Calculated properties

PaO(IO4) (Pna21) / r2SCAN / low-frequency dielectric constant: 40.2
ReBeB2 (P-6m2) / r2SCAN / cell volume per atom: 9.0 Å^3/atom
In₂O₂(C₄O₄) (C2/m) / r2SCAN+rVV10 / formation energy from the elements: -0.95 eV atom⁻¹
Li2FeVO4 (P1) / r2SCAN+U / mass density: 4.33 g cm⁻³ / E_hull (compound itself excluded from the hull): 29 meV per atom
ordered Rb₀.₅Na₀.₅PO₃ (P1) / r2SCAN / r2SCAN high-frequency relative permittivity: 2.25
RbLiTe (P4/nmm) / r2SCAN / magnetization M: 0.00 μ_B/atom
AcCl3 (P63/m), temperature: 300 / Boltzmann equation in PET-MAD, on a structure that the potential relaxed and DFT didn't / relative coherence contribution to the lattice thermal conductivity at room temperature (BTE, machine-learned potential): 10 % / relative contribution of four-phonon processes to the scattering of heat-carrying modes at room temperature, from the Boltzmann transport equation with a machine-learned potential: 13 % / MLIP-BTE mean free path Λ_50 at 50% thermal conductivity accumulation at room temperature: 19.2 nm
Y4S5 (I4/m) / r2SCAN / magnetization M: 0.00 μ_B/atom